First-principles data

Crystal  Theory  Hirshfeld charge on the Sn in the product [e]  Hirshfeld charge on the Si in the product [e]
gas-phase reaction between Sn(CH3)4 and SiF2 yielding the insertion product Sn(SiF2CH3)(CH3)3  ωB97X-D3(BJ)  0.41  0.39